DFT results

Crystal, System, Theory, "Near-Fermi-level density of states (DOS, window half-width ≈ 0.2 eV) [states/eV per atom]", Strain energy [meV per atom], Longitudinal stress in uniaxial tension (+) or compression (−) [GPa]
TiSi2-type titanium digermanide, uniaxially strained by +1.5% along [010], r²SCAN, 0.339, 2.240, 3.268